wurtzite AlN doped with 8.33% Lu on the cation sites ((0001) film at 0% biaxial strain, one quasi-random Al44Lu4N48 cell) was studied in r2SCAN meta-GGA (remark: the same calculation in r2SCAN+rVV10 missed its lab check), where its kt² equals 8.6 %.
Within HSE06 hybrid DFT, wurtzite AlN with Ca on 25% of the cation sites and Hf on 25% of the cation sites (stress-free, one quasi-random Al24Ca12Hf12N48 cell) (remark: the same calculation in r2SCAN+rVV10 missed its lab check) is found to have a kt² of 26.3 %.
wurtzite GaN with Mg on 16.7% of the cation sites and Si on 16.7% of the cation sites ((0001) film at 0% biaxial strain, one quasi-random Ga32Mg8Si8N48 cell) was studied in r2SCAN+rVV10 (remark: not checked against measurements), where its kt² equals 2.5 %.
Within HSE06 hybrid DFT, wurtzite AlN doped with 8.33% Cr on the cation sites (stress-free, one quasi-random Al44Cr4N48 cell) (remark: the same calculation in r2SCAN+rVV10 missed its lab check) is found to have a kt² of 10.3 %.